| Crystal | Symmetry | Case | Method | Electron affinity [eV] |
|---|---|---|---|---|
| Na2SrMg(PO4)2 | #15 | (001) surface, terminated by a half layer of Sr over O, from the bulk band edges | HSE06 | -0.35 |
| Ag2CdSnSe3S | #8 | (111) surface, terminated by Ag over Se, from the bulk band edges | HSE06 | 5.07 |